compound & space group & case & functional & remark & result \\
\hline
indium gallium aluminum phosphide In$_4$GaAlP$_6$ & P3m1, #156 & neutral P vacancy (site 2 of 6), 48 atoms per supercell & PBEsol & doubtful: the moment doesn't fit the electron count, so bands are partly filled on this k-mesh & net spin moment of the cell 0.556 μB; largest spin moment on one atom 0.035 μB \\
palladium boride Pd$_3$B$_2$ & R$\bar{3}$c, #167 & - & BLYP & - & calculated band gap 0.00 eV \\
MnPbAgLiCl$_6$ & R3, #146 & - & PBEsol & - & bulk modulus 29 GPa \\
Na2ScCrSe4 & P2/m & Cl substituting for Se (next to 1 Cr, 3 Na and 2 Sc), 1 in 16 & PBEsol & - & net spin moment of the cell 13 μB; largest spin moment on one atom 3.352 μB \\
beta-gallium(II) sulfide & P6$_3$/mmc, #194 & Mn substitutional on Ga, 1 of 16 replaced & PET-OMat-S (machine-learned potential) & doubtful: it includes the strain energy of another functional's geometry & substitution energy 1.10 eV \\
ordered Cd$_{0.5}$Zn$_{0.5}$Te & R3m, #160 & - & optB86b-vdW & - & calculated widest gap near the Fermi level 0.627 eV; calculated gap between filled and empty levels 0.627 eV \\
(110)-oriented PtRu$_3$GeSi$_3$ surface & P4mm, #99 & thickness t = 8.5 Å & r2SCAN & - & work function 4.83 eV \\
Ba-Pd-Ga compound Ba$_2$PdGa$_2$ & C2/m, #12 & (001) facet, thickness t = 10.6 Å & PBEsol & - & density of states within about 0.2 eV of the Fermi level 0.785 states/eV per atom \\